Simulation summary

With PBE, we obtain for rhombohedral zinc gallium oxide (Zn₃Ga₂O₆) [R3m] a bulk modulus of 151 GPa.

Calculations on rhombohedral zinc metagermanate [R3̄] (at the lattice parameters of ZnSnO₃) with PBE yield an avg. NN distance rNN of 2.013 Å and an average Ge-site bond length (6 nearest neighbors) of 2.005 Å.

With PBEsol, we obtain for tetragonal zirconium tin sulfide (ZrSnS₄) [P4̄m2] (remark: doubtful) a density of states within about 0.2 eV of the Fermi energy of 0.127 states/eV per atom.

With r2SCAN, we obtain for tetragonal hafnium zirconium oxide (HfZr₃O₈) [I4̄2m] (at a pressure of 6 GPa) a calculated bandgap energy of 4.73 eV.

Calculations on tetragonal lithium lanthanum titanium oxide (LiLaTi₂O₆) [P4/mmm] with MACE-MPA-0 (machine-learned potential) yield a formation energy from the elements of -3.16 eV/atom.

With r2SCAN, we obtain for orthorhombic indium gallium antimonide (In₂GaSb₃) [Imm2] (+3.6% uniaxial deformation along [100]) an applied uniaxial stress (σ > 0 for tension) of 2.150 GPa.

Calculations on a nanosheet of vanadium tin sulfide (VSn₂S₆) (biaxially strained in plane by -1%) with PBEsol (remark: doubtful) yield a net magnetization of 0.11 Bohr magnetons per atom.

Calculations on cubic magnesium plumbide [Fm3̄m] (biaxially strained by +1.5% in the (001) plane) with r2SCAN (remark: doubtful: the k-mesh, or the interpolation on it, may be too coarse) yield a density of states within about 0.2 eV of the Fermi energy of 0.031 states/eV per atom.